DFT results

| Crystal | Symmetry | Case | Functional | Remark | Result |
|---|---|---|---|---|---|
| AgLaOSe | No. 129 | neutral lanthanum interstitial, 32-site supercell | r2SCAN+D3(BJ) | - | net spin moment of the cell 1 μB; largest spin moment on one atom 0.130 μB |
| Li3Ba2TaN4 | C2/c | - | r2SCAN | - | calculated band gap 2.82 eV |
| cinnabar-type cadmium(II) telluride | - | selenium substitutional on tellurium, 1-in-12 replacement | HSE06 | doubtful: it includes the strain energy of another functional's geometry | substitution energy -0.25 eV |
| YZr5Ti6Ir6 | P-1 | close pair | r2SCAN+D3(BJ) | - | density of states within about 0.4 eV of the Fermi level 0.736 states/eV per atom |
| AgCu2Ga2 | No. 127 | - | vdW-DF-cx | - | density of states within about 0.4 eV of the Fermi level 0.208 states/eV per atom |
| Ga2Mn2Sn | No. 164 | (10-10) face, t_film = 7.5 Å | PBEsol | - | net magnetic moment 1.03 μB/atom |
| ordered Ta0.5Nb0.5C | No. 2 | neutral tantalum vacancy (site 2 of 2), 32-site supercell | r2SCAN | - | mean outward shift of the defect site's first shell of neighbours 0.054 Å; largest shift of a host atom 0.108 Å |
| S2SnSr | No. 11 | (110) face, t_film = 8.8 Å | vdW-DF2 | - | ionization energy 4.08 eV |
| Mn4Co8SnPb3 | Pm-3m | - | PBEsol+DMFT | - | largest lasting moment of a d shell in the paramagnet 3.634 μB; largest instantaneous moment of a d shell 3.765 μB |
| CdHg2SeTe2 | I-4m2 | Al substituting for Cd, 1 in 5 | vdW-DF2 | doubtful: it includes the strain energy of another functional's geometry | substitution energy -0.41 eV |
| Al2GaHf3NiPd2 | No. 38 | (010) face, t_film = 18.2 Å | HISS | doubtful: it includes the strain energy of another functional's geometry | surface energy 2.22 J/m2 |
| AuBi2Sb | R-3m | - | rMS-RPBEl | - | calculated band gap 0.00 eV |